Calculated properties

trigonal Ta<sub>4</sub>CP<sub>2</sub>N in P-3m1, no. 164, in the V<sub>4</sub>CP<sub>2</sub>N lattice; rev-vdW-DF2; density of states within about 0.2 eV of the Fermi level 0.391 states/eV per atom
PbHgS2 in Pmc21, on the lattice of CdHgS2; GW (G0W0 from PBEsol); computed band gap 1.42 eV